Formula	Space group	Case	Theory	Result	measured
monoclinic KNiRuO4	No. 11	-	r2SCAN+U	density 4.47 g/cm³; energy above competing phases 19 meV/atom; states at Fermi level 0.06 per eV per atom	-
Ta2WOs	F-43m	-	GGA-PBE	density 18.53 g/cm³; cohesive energy 8.38 eV/atom; states at Fermi level 0.76 per eV per atom	-
orthorhombic ordered Cs0.6Li0.4F	No. 38	-	r²SCAN	density 4.02 g/cm³; energy above competing phases 152 meV/atom; cohesive energy 3.79 eV/atom	-
SOCl2	Pnma	-	r2SCAN+D4	density 2.09 g/cm³; energy above competing phases -45 meV/atom	-
PbSnO3	Imma	-	r²SCAN	density 9.19 g/cm³; energy above competing phases 65 meV/atom; cohesive energy 4.49 eV/atom	PbSnO3 (phase not stated): density = 8.1 g/cm³
BiCdS2Cl	Pnma	-	r2SCAN+rVV10	density 5.92 g/cm³; energy above competing phases -31 meV/atom; cohesive energy 3.11 eV/atom	-
rhombohedral LiGdS2	No. 166	-	r²SCAN	density 4.53 g/cm³; energy above competing phases -32 meV/atom; cohesive energy 4.95 eV/atom	-
Na3NbSe4	Pmn21	-	GGA-PBE	density 3.38 g/cm³; cohesive energy 3.56 eV/atom	-
orthorhombic YSnSe2Cl	No. 62	without spin polarization	GGA-PBE	density 4.19 g/cm³; cohesive energy 4.22 eV/atom	-
DyAgS2	P-3m1	-	vdW-DF3-opt2	density 6.60 g/cm³	-
perovskite KZnF3	Pm-3m	-	r²SCAN	density 4.05 g/cm³; energy above competing phases -23 meV/atom; cohesive energy 3.83 eV/atom	density = 4.02 g/cm³ (perovskite)
hexagonal BaAgAs	No. 194	-	r²SCAN	density 6.36 g/cm³; energy above competing phases -79 meV/atom; cohesive energy 3.54 eV/atom	-
tetragonal CdIn2O4	No. 91	without spin polarization	r²SCAN	density 6.99 g/cm³; cohesive energy 4.09 eV/atom	CdIn2O4 (spinel, Fd-3m): density = 6.92 g/cm³ (powder)
rhombohedral FeVO3	No. 148	-	r2SCAN+U	density 5.07 g/cm³	-
orthorhombic Hf5Ti5Ni4Os6	No. 25	-	r²SCAN	density 13.46 g/cm³; energy above competing phases 36 meV/atom; cohesive energy 6.77 eV/atom; states at Fermi level 0.32 per eV per atom	-
tetragonal BaZn2Al2	No. 139	-	r2SCAN+rVV10	density 4.88 g/cm³; energy above competing phases 3 meV/atom; cohesive energy 2.90 eV/atom; states at Fermi level 0.39 per eV per atom	-
monoclinic Li4HfGeN4	No. 11	-	r²SCAN	density 5.54 g/cm³; cohesive energy 4.47 eV/atom	-
orthorhombic SrMoO4	No. 23	-	r²SCAN	density 4.57 g/cm³; cohesive energy 5.87 eV/atom	SrMoO4 (I41/a): density = 4.662 g/cm³ (298 K)
rhombohedral PbO2	No. 166	-	r2SCAN+rVV10	density 10.26 g/cm³; energy above competing phases 104 meV/atom; cohesive energy 3.86 eV/atom; states at Fermi level 0.04 per eV per atom	PbO2 (P42/mnm): cohesive energy = 970.7 kJ/mol (298.15 K, atomisation enthalpy at 298 K); PbO2 (plattnerite, P42/mnm): density = 9.375 g/cm³ (given as specific gravity)
trigonal SbTeBr	No. 156	-	r2SCAN+rVV10	density 5.50 g/cm³; energy above competing phases -26 meV/atom; cohesive energy 2.65 eV/atom	-
hexagonal Ba4OI6	No. 186	-	r2SCAN+rVV10	density 5.10 g/cm³; energy above competing phases -26 meV/atom; cohesive energy 4.17 eV/atom	-
monoclinic ThSeS	No. 11	-	r2SCAN+rVV10	density 8.03 g/cm³; energy above competing phases 14 meV/atom; cohesive energy 6.28 eV/atom	-
tetragonal MnPd2Ga4	No. 131	-	r²SCAN	density 8.47 g/cm³; energy above competing phases 82 meV/atom; cohesive energy 3.63 eV/atom; states at Fermi level 0.31 per eV per atom	-
hexagonal MnRhGe	No. 189	-	r²SCAN	density 8.63 g/cm³; energy above competing phases -78 meV/atom; cohesive energy 4.71 eV/atom; states at Fermi level 0.27 per eV per atom	-